Computed values

Ir-Bi compound IrBi2 [No. 14], electron carriers by HSE06 + SOC => peak τ-scaled power factor σS²/τ at 300 K under the constraint abs(S) ≥ 100 μV K⁻¹ 2.2 ×10¹⁰ W/(m K² s), peak τ-scaled power factor σS²/τ at 600 K under the constraint abs(S) ≥ 100 μV K⁻¹ 39 ×10¹⁰ W/(m K² s)